DFT results

We ran DFT (r2SCAN) on As on the Si site at the coincidence interface between B20 CoSi(001) and N-terminated TiN(111) (substituting for Si 1.0 Å from the interface plane, one solute atom per 1.15 nm², matched at 6:15 surface cells, rotated by 0°, TiN strained by 1.5% and -2.4%) (remark: not checked against measurements; an idealized interface, with no sites tried inside the TiN; r2SCAN probably overstates its magnetism; may not be fully relaxed; the host has moments that may be an artifact; the interface was relaxed in a higher electronic state) and found that its impurity segregation energy with respect to a substitutional lattice site in bulk CoSi (negative if bound) is -0.58 eV.